Simulation summary

Calculations on an N vacancy with added H near the interface of SiO2 on the polar faces of GaN (1.3 Å from the SiO2/Ga-face GaN(0001) interface (interface 1), on the GaN side) with HISS (remark: one site in one model; a metastable level in HSE06; includes a wider rearrangement of the stack; its depth differs with its charge; the same calculation in HSE06 missed its lab check) yield a thermodynamic charge transition level ε(+2/+1) referenced to the GaN valence band maximum of 3.20 eV and a thermodynamic charge transition level ε(+1/0) referenced to the GaN valence band maximum of 1.77 eV.
Calculations on an N vacancy near the interface of Si3N4 on the polar faces of GaN (5.1 Å into the amorphous Si3N4 from interface 1, the Ga face, (0001), of GaN against Si3N4) with r²SCAN (remark: one site in one model; one charge is only metastable; the glass itself may hold the carrier; includes a wider rearrangement of the stack; the carrier is trapped on other atoms nearby; the same calculation in HSE06 missed its lab check) yield a thermodynamic charge transition level ε(+2/+1) referenced to the GaN valence band maximum of 0.16 eV.